Compound & Space group & Theory & Result & expt. \\
\hline
At$_{4}$RaSr & P2$_{1}$/m & r²SCAN+rVV10 & volume 45.0 Å³/atom & - \\
hexagonal F$_{6}$K$_{2}$Mn & - & r²SCAN+U & density 3.18 g/cm³; energy above competing phases -62 meV/atom & density 3.1 g/cm³ (hexagonal, X-ray diffraction) \\